Formula; Case; Method; Remark; Shortest adsorbate-surface H(ads)···Ga(surf) contact (non-bonded) [angstrom]; Maximum adsorption-induced H–H bond length change [angstrom]
H2 adsorbed on bare GaN(10-10); coverage 1.01 per nm², intact; r2SCAN+rVV10; at best metastable, as a reacted form is lower in r2SCAN+rVV10; 2.34; 0.018